Simulation summary

RPBE on rescaled r2SCAN geometries predicts that cleavage through a sheet of Cd on Cu sites in the (100) plane of Cu (space group Fm-3m) (3.92 Cd per nm² or 1 per 4 primitive cells of the plane, neutral cell, cut between atomic planes 1.79 Å apart) (remark: the same calculation in r2SCAN missed its lab check) has an E_seg per Cd atom (bulk → relaxed cleavage surface, negative values weaken cohesion) of -0.90 eV and a relative shift of the relaxed separation work from the pure-crystal value of -21.4 %.